Task: estimate the AM05 result for InZr$_{2}$ (P6$_{3}$/mmc, no. 194).
Answer: density of electronic states g(E) within roughly 0.4 eV on either side of the Fermi level 1.061 states/eV per atom